First-principles data

amorphous Si3N4 with 4.3 NH2 and 4.3 NH per nm², reaction [C2H4S2]H* + Hf(NMe2)4 → [C2H4S2]Hf(NMe2)3* + HNMe2 (Hf(NMe2)4 = tetrakis(dimethylamido)hafnium) at a full inhibitor layer of 1,2-ethanedithiol (bound by ethanedithiol + NH2* → C2H5S2* + NH3; 3.4 per nm²), 1.16 nm² cell, gas at 10 Pa / transition-state theory on optB88-vdW//r2SCAN+rVV10 (remark: not checked against measurements; its edge-sharing tetrahedra may be unusually reactive; one patch of a glass that a learned potential made; the reference layer relaxed to a lower form; the slab has a lower form; the top may be a constrained point on the way into the layer; with estimated vibrations) / log10 of the site-normalised net rate (s⁻¹) at 150 °C, parallel reactions not considered 4.1 / log10 of the site-normalised net rate (s⁻¹) at 250 °C, parallel reactions not considered 4.0 / log10 of the site-normalised net rate (s⁻¹) at 350 °C, parallel reactions not considered 3.3
a-HfO2 (6.7 OH/nm²), reaction [C5HF6O2]* + HfCl4 → Cl* + [C5HF6O2]HfCl3* at a full inhibitor layer of hexafluoroacetylacetone (enol) (bound by Hhfac + OH* → C5HO2F6* + H2O; 2.5 per nm²), less one molecule per cell,, 1.19 nm² cell / optB88-vdW//r2SCAN+rVV10 (remark: not checked against measurements; a lower path may exist; one patch of a glass that a learned potential made; the reference layer relaxed to a lower form; the top may be a constrained point on the way into the layer; the top of the way in, as none of the reaction's own was located) / ΔETS (vs. separated reactants) -0.67 eV
CoSi2(111) (bare, Si-Co-Si termination), reaction MoF6 → MoF5* + F*, 1.10 nm² cell, gas at 10 Pa / transition-state theory on rev-vdW-DF2//r2SCAN+rVV10 (remark: this method missed its lab check on sticking probabilities; a higher saddle may lie on the way; a lower path may exist; a structure isn't fully relaxed; other bonds change too; the saddle covers only part of the step; the saddle may be that of another motion) / log10 kr (reverse reaction, kr in s⁻¹) at 250 °C 4.1
α-cristobalite SiO2(101) slab terminated with OCH3 at 4.9 groups/nm², reaction Mo(CO)6 → Mo(CO)5* + CO, 1.63 nm² cell, gas at 10 Pa / transition-state theory on r2SCAN+rVV10 (remark: this method missed its lab check on sticking probabilities; a lower, reacted state exists) / Arrhenius Ea of the reaction from the adsorbed state at 250 °C 1.31 eV / lg(A/s⁻¹) for the forward reaction of the adsorbed reactant, T = 250 °C 12.8 / decadic logarithm of the rate coefficient in s⁻¹ for reaction out of the adsorbed state at 250 °C 0.1 / log10 kr (reverse reaction, kr in s⁻¹) at 250 °C 9.5 / log10 of the reactive sticking probability at 250 °C -12.9
clean TiN (100) facet, tricarbonyl(cycloheptatriene)molybdenum adsorbed on a full inhibitor layer of ethanol (bound by EtOH → C2H5O* + ½ H2; 6.7 per nm²), less one molecule per cell,, 1.78 nm² cell, gas at 10 Pa / transition-state theory on optB88-vdW//r2SCAN+rVV10 (remark: not checked against measurements; with estimated vibrations) / log10(equilibrium coverage) of the molecularly adsorbed species at 250 °C, as a fraction of sites and with reactions neglected -6.9
bare Cu(111), TiBr4 adsorbed on a full inhibitor layer of butanethiol (bound by BuSH → C4H9S* + ½ H2; 6.1 per nm²), less one molecule per cell,, 1.48 nm² cell / r2SCAN+rVV10 (remark: not checked against measurements) / adsorption energy of the intact molecule, negative when bound -0.86 eV
clean (110) surface of tungsten, reaction [C6H5FN]* + MoCl5 → Cl* + [C6H5FN]MoCl4* at a full inhibitor layer of FC6H4NH2 (bound by FC6H4NH2 → C6H5NF* + ½ H2; 2.7 per nm²), 1.48 nm² cell / r2SCAN+rVV10 (remark: not checked against measurements; from a constrained structure, not a true saddle) / ΔETS (vs. separated reactants) -1.01 eV
amorphous MoO3 surface bearing 4.1 OH groups per square nanometer, a model of the native oxide on Mo metal, reaction MoCl5 → MoCl4* + Cl* at a full inhibitor layer of pyridine (bound by pyridine → C5H4N* + H*; 2.0 per nm²), 1.46 nm² cell / r2SCAN+rVV10 (remark: not checked against measurements; a surface atom is drawn up, over an unknown barrier; its electronic state is in doubt; may be too low, as electrons probably enter the slab's coarsely sampled conduction band; one patch of a glass that a learned potential made) / reaction energy before product desorption, relative to the separated reactants -2.33 eV
disordered RuO2/Ru(0001) with 3.8 OH nm⁻², a stand-in for ruthenium's native oxide, reaction Hf(NEtMe)4 → C12H31HfN4* + H* (by C-H scission; Hf(NEtMe)4 = tetrakis(ethylmethylamido)hafnium), 1.57 nm² cell, gas at 10 Pa / transition-state theory on r2SCAN+rVV10 (remark: this method missed its lab check on sticking probabilities; a lower, reacted state exists; a structure isn't fully relaxed; includes a change of the surface's moments; includes a rearrangement of the surface; one patch of a glass that a learned potential made) / lg(A/s⁻¹) for the forward reaction of the adsorbed reactant, T = 250 °C 12.7 / decadic logarithm of the rate coefficient in s⁻¹ for reaction out of the adsorbed state at 250 °C 11.5
wurtzite CoO(0001) with 5.7 bridging OH per nm² (a model of cobalt's native oxide), reaction [C4H10O3P]* + Ru(tmm)(CO)3 → [C4H10O3P]Ru(tmm)(CO)2* + CO (Ru(tmm)(CO)3 = tricarbonyl(trimethylenemethane)ruthenium) at a full inhibitor layer of butylphosphonic acid (bound by BuPO3H2 → PC4H10O3* + H*; 2.8 per nm²), 1.40 nm² cell / HSE06-D3(BJ)//r2SCAN+rVV10 (remark: not checked against measurements; an unconfirmed saddle) / ΔETS (vs. separated reactants) 1.28 eV / activation barrier from the adsorbed state 1.91 eV
Si(110) surface with each topmost Si atom capped by one hydrogen atom, methoxo(methyl)bis(methylcyclopentadienyl)hafnium adsorbed, 1.25 nm² cell, gas at 10 Pa / transition-state theory on r2SCAN+rVV10 (remark: not checked against measurements) / log10(equilibrium coverage) of the molecularly adsorbed species at 250 °C, as a fraction of sites and with reactions neglected -9.6
Mo(110), with half a layer of O in threefold hollows (2×1), tetrakis(dimethylamido)hafnium adsorbed on a full inhibitor layer of aniline (bound by aniline → C6H6N* + ½ H2; 3.9 per nm²), less one molecule per cell,, 1.82 nm² cell / transition-state theory on rev-vdW-DF2//r2SCAN+rVV10 (remark: not checked against measurements; with estimated vibrations) / log10 k_des (k_des in s⁻¹) for desorption of the intact molecule at 150 °C 11.8